Simulation summary

Compound & Space group & System & Functional & Remark & Result \\
\hline
amorphous In-Ga-Zn oxide (In:Ga:Zn = 1:3:2) & - & O atom (bonded to 1 In, 1 Ga and 1 Zn; 2.95 Å from the defect) (the lower in coupling of 2 such) at an O vacancy holding one H (charge +1; as H on metal; the missing O was bonded to 2 In, 1 Ga and 1 Zn; nearest metals Ga at 1.7 Å, In at 2.1 Å, In at 2.6 Å, Zn at 2.6 Å and Ga at 3.7 Å) & HSE06 on r²SCAN geometries & such values missed their lab check; a learned potential made the glass & oxygen-17 quadrupolar coupling C_Q 5.11 MHz \\
gas-phase dissociative electron attachment e⁻ + Me2C=CH2 → CH3CCH2 + CH3⁻ & - & parent molecule: isobutene & CCSD(T)//ωB97X-D3(BJ) & not checked against measurements & thermochemical threshold at 0 K 4.15 eV \\
bct In & - & - & r²SCAN with spin–orbit coupling & not checked against measurements & aa component of the squared intraband plasma frequency, (ħω_p,aa)² 109 eV²; square of the intraband plasma energy along the c axis 115 eV² \\
the reaction C2H6* → 2 CH3* on Ir(111) & - & - & rev-vdW-DF2 & this method missed its lab check; only an estimate, as no saddle converged & energy barrier for the surface reaction from the adsorbed initial state 1.70 eV; transition-state energy relative to the gas-phase reactant 1.43 eV \\
α-cristobalite SiO2(101) with 4.9 single silanols per nm² & - & etch step (*O)3SiBr + HCl(g) → (*O)3SiCl + HBr(g) (HCl replacing Br), 1.63 nm² cell & rev-vdW-DF2//r²SCAN+rVV10 & not checked against measurements & reactant adsorption energy (negative if bound) -0.42 eV; reaction energy ΔE$_r$ (free reactants → free products) -0.04 eV; energy of the adsorbed products relative to the separated reactants -0.32 eV; desorption energy E$_{des}$ of the volatile product 0.28 eV \\
amorphous InGaZnO4 (cooled at 3 K/ps) & - & O atom (bonded to 2 In and 1 Ga; to 1 In and 1 Ga without the defect; 3.52 Å from the defect) at an O vacancy (charge +2; the missing O was bonded to 2 In, 1 Ga and 1 Zn; nearest metals In at 2.3 Å, Zn at 2.4 Å, In at 2.4 Å, Ga at 2.7 Å and Zn at 3.2 Å) & LAK on r²SCAN geometries & such values missed their lab check; a learned potential made the glass & oxygen-17 quadrupolar coupling C_Q 5.45 MHz \\
second intermediate in the aqueous cleavage of the Si-O bond of Si(OH)3-OH by H2SO4 & - & 3 further explicit waters, etchant at 1 mol/L, its parts already together, associative path; at this point: adduct & ωB97M-V/SMD//B3LYP-D4 & - & Wiberg bond order between the central Si and the leaving O 0.37; q$_{IAO}$(central Si) 1.88 e; leaving O atom charge (IAO) -0.68 e \\
N on Si's site with added H near the interface of HfO2/SiO2 on Si0.75Ge0.25(001) strained to Si & - & 2.7 Å into the Si$_{0.75}$Ge$_{0.25}$ from interface 1, its upper (001) face against SiO$_2$ & HSE06 & one site in one model; shallow levels aren't counted & q (E$_{VBM}$ ≤ E$_F$ ≤ E$_{CBM}$, Si$_{0.75}$Ge$_{0.25}$) 0.00 e \\
NH$_2$* → NH* + H* on Co(0001) & - & - & harmonic transition-state theory on r²SCAN+rVV10//rev-vdW-DF2 & the same calculation in rev-vdW-DF2 missed its lab check on barriers & log10 k$_{fwd}$ (s⁻¹) at 200 °C 6.7; log10 k$_{fwd}$ (s⁻¹) at 300 °C 7.8; log10 k$_{fwd}$ (s⁻¹) at 400 °C 8.5; 300 °C reverse rate constant per site at unit coverages, log10(k/s⁻¹) 4.4 \\
indium zinc oxide (amorphous, 1 In per 3 Zn) & - & Zn atom (bonded to 4 O; 2.33 Å from the defect) at interstitial H (charge +1; as a hydroxyl; nearest metals Zn at 2.3 Å, In at 2.7 Å, Zn at 2.7 Å, Zn at 2.8 Å and In at 2.8 Å) & LAK on r²SCAN geometries & such values missed their lab check; a learned potential made the glass & ⁶⁷Zn quadrupolar coupling constant C_Q 27.8 MHz \\
cation-codoped polar orthorhombic ZrO$_2$ containing Lu (3.12% of cation sites) and Ta (3.12% of cation sites) & - & cell and ions relaxed to zero stress, single Zr$_{30}$LuTaO$_{64}$ SQS cell & LDA & not checked against measurements & B$_H$ 223 GPa; Hill average of the shear modulus, μ$_H$ 110 GPa \\
clean silicon (001) surface with a 2×1 reconstruction & - & reaction Si2H6(g) → Si2H5* + H* (dissociative adsorption; Si2H5 goes to the Si atom and H to the As atom) at the two atoms of one dimer (bare Si and bare As), surface cell area 2.36 nm² & HSE06-D3(BJ)//r²SCAN+rVV10 & not checked against measurements; its electronic state is in doubt & adsorption energy before reaction (negative if bound) -0.85 eV; product energy referenced to the separated reactants -1.42 eV \\
amorphous Si$_3$N$_4$ with areal densities of 4.3 × 10¹⁴ NH$_2$/cm² and 4.3 × 10¹⁴ NH/cm² & - & N atom (bonded to 2 C and Sn; one of 3 alike) of intact adsorbed Sn(NMe2)4, 0.86 nm⁻² coverage & HSE06 ΔSCF on r²SCAN+rVV10 geometries & its lab check passed, but had no case like this; one small patch, and a learned potential made the glass; the surface is metastable, as it has a lower form; partly dissociated, with a bond stretched by over 18%; a bond of the surface opens & N 1s binding energy (referenced to the vacuum level of the adsorbate-free surface, calibrated to one measured line) 402.52 eV; N 1s CLS relative to the substrate component 1.45 eV \\
amorphous HfO2 on amorphous SiO2 & - & Si atom (bonded to 4 O at 1.60 to 1.64 Å; 7.4 Å from the defect's centre; 1.5 Å into the amorphous SiO2 from the interface) at interstitial H (charge +1; 5.7 Å into the amorphous SiO2 from the interface) in a stack & r²SCAN ΔSCF on HSE06 geometries & atoms' shifts narrowly missed their lab check; one small model of the interface; the frozen core made Si's shifts 12% too large in test molecules & Si 2p XPS peak shift toward higher binding energy from the average position inside the amorphous SiO$_2$ before the defect is introduced 0.04 eV \\
amorphous In-Ga-Zn oxide (In:Ga:Zn = 2:2:1) & - & O atom (of a hydroxyl; neighbours Zn at 1.99 Å (which has 4 O), Ga at 2.05 Å (5 O), In at 2.24 Å (4 O); H at 0.977 Å; 0.98 Å from the defect) at interstitial H (charge -1; as a hydroxyl; nearest metals Ga at 2.3 Å, In at 2.4 Å, In at 2.4 Å, Zn at 2.5 Å and Ga at 2.5 Å) & LAK on r²SCAN geometries & such values missed their lab check; a learned potential made the glass; it may ionize in a larger cell; metals trap two of the electrons, and in HSE06 such forms are almost never as stable as charge +1 & oxygen-17 quadrupolar coupling C_Q -5.75 MHz; η (EFG) 0.62 \\
InPd$_3$ & Pm$\bar{3}$m & r2SCAN-optimized geometry & r²SCAN + Boltzmann transport with a constant mean free path & not checked against measurements & orbital MR (B ⊥ I, Bλ = 100 T nm, three-axis average) 1.4 %; orbital MR (B ⊥ I, Bλ = 1000 T nm, three-axis average) 38 %; longitudinal orbital MR (three-axis average, field × mean free path = 100 T nm) 0.66 %; longitudinal orbital MR (three-axis average, field × mean free path = 1000 T nm) 13 % \\